Compound	Case	Method	Remark	Energy of desorption of the volatile reaction product [eV]
low-cristobalite SiO2(101) carrying 4.9 single (Q³) SiOH groups per 100 Å²	reaction O-SiH(NMe2)2* + NH3 → O-Si(NH2)(NMe2)2* + H2 (co-reactant's ligand exchange; following O-H* + SiH(NMe2)3 → O-SiH(NMe2)2* + HNMe2; the grafted Si is bonded to one O of the surface), slab area 1.63 nm² per cell	r2SCAN+rVV10	not checked against measurements; includes a rearrangement after desorption	-0.39